{"formula": "amorphous InGaZnO4 of low density (5.53 g/cm³)", "case": "O atom (neighbours Ga at 1.84 Å (which has 5 O), Zn at 1.95 Å (4 O), Zn at 1.98 Å (4 O), Zn at 2.28 Å (4 O)), defect-free, quenched sample 5, rearranged to a lower form, 1 eV broadening, energy scale calibrated to ZnO's measured peak", "xc": "r²SCAN with half a core hole", "remark": "such values missed their lab check; a learned potential made the glass", "X-ray absorption onset E_onset at the O K edge (0.25 Mb criterion) [eV]": 532.76, "normalized first moment of the O K-edge XAS spectrum over 528–548 eV [eV]": 538.92, "oxygen K-edge absorption peak energy (1st of 2 peaks) [eV]": 535.5, "O K-edge XAS peak position (peak 2 of 2) [eV]": 538.3}